Task: estimate the r²SCAN result for Cu3Au2Ge [Cmmm].
Answer: bandwidth of hyperbolic dispersion 0.00 eV and mean imaginary dielectric constant ε₂ due to interband transitions at wavelengths of 800 to 2500 nm 54

Task: estimate the r²SCAN+rVV10 result for K6NbAs3O [P213].
Answer: distance between the nearest niobium and oxygen atoms 1.82 angstrom, distance between the nearest niobium and arsenic atoms 2.51 angstrom, distance between the nearest potassium and oxygen atoms 2.69 angstrom, distance between the nearest potassium and arsenic atoms 3.17 angstrom and dNN(K–K) 3.29 angstrom

Task: estimate the r²SCAN result for Sc5Si3 [P63/mcm].
Answer: main component Vzz of the EFG tensor at Si 3.27 ×10²¹ V/m² and asymmetry parameter of the electric field gradient at Si 0.07

Task: estimate the r²SCAN result for Na3RhH6 [Pnma].
Answer: electron density-of-states effective mass 1.1 m₀, effective conduction band density of states (300 K) 2.8e+19 per cm³, energy difference between the first and second conduction bands 0.00 eV, mdh* 42 m₀, valence band effective density of states Nv at 300 K 6.8e+21 per cm³ and energy separation between the two highest valence bands 0.00 eV